Simulation summary

Within DFT-r2SCAN, Mg2GeSiP4 (I-4) (remark: no self-trapped carrier was found) is found to have a hole self-trapping energy of 0.00 eV.
Within r2SCAN+rVV10, P (C2/m, monoclinic) (remark: no self-trapped carrier was found) is found to have a hole self-trapping energy of 0.00 eV.
Mg3Se2S (P-3m1, trigonal) was studied in DFT-r2SCAN (remark: no self-trapped carrier was found), where its hole self-trapping energy equals 0.00 eV.
MgAg2SiS4 (Pc, monoclinic) was studied in DFT-r2SCAN (remark: no self-trapped carrier was found), where its hole self-trapping energy equals 0.00 eV.
Hg2GeSiP4 (I-4) was studied in DFT-r2SCAN (remark: no self-trapped carrier was found), where its hole self-trapping energy equals 0.00 eV.
chalcopyrite ZnSnP2 (I-42d) was studied in DFT-r2SCAN (remark: no self-trapped carrier was found), where its hole self-trapping energy equals 0.00 eV.
Within DFT-r2SCAN, GaSe (Pnnm, orthorhombic) (remark: no self-trapped carrier was found) is found to have a hole self-trapping energy of 0.00 eV.
SrMo2O11Se2 (P-1, triclinic) was studied in r2SCAN+rVV10, where its hole self-trapping energy equals 0.515 eV and its depth of the self-trapped hole's level equals 1.35 eV.
Ti3K2O7 (P21/m, monoclinic) was studied in DFT-r2SCAN, where its hole self-trapping energy equals 0.82 eV, its depth of the self-trapped hole's level equals 2.09 eV and its depth of the level of a hole self-trapped on O equals 2.09 eV.
wurtzite-derived Mg2PN3 was studied in r2SCAN+rVV10 (remark: no self-trapped carrier was found), where its hole self-trapping energy equals 0.00 eV.
stannite-type ZnCu2SiTe4 was studied in DFT-r2SCAN (remark: no self-trapped carrier was found), where its hole self-trapping energy equals 0.00 eV.
Zn3MoN4 (Pmn21) was studied in DFT-r2SCAN (remark: no self-trapped carrier was found), where its hole self-trapping energy equals 0.00 eV.
MgCaGeO4 (Pnma, orthorhombic) was studied in DFT-r2SCAN, where its hole self-trapping energy equals 0.76 eV and its depth of the self-trapped hole's level equals 2.01 eV.
NZP-type NaZr2As3O12 was studied in DFT-r2SCAN, where its hole self-trapping energy equals 0.777 eV and its depth of the self-trapped hole's level equals 2.31 eV.
Be2Si2As3P (C2, monoclinic) was studied in DFT-r2SCAN (remark: no self-trapped carrier was found), where its hole self-trapping energy equals 0.00 eV.
Within DFT-r2SCAN, ZnMgSi2P4 (I-4, tetragonal) (remark: no self-trapped carrier was found) is found to have a hole self-trapping energy of 0.00 eV.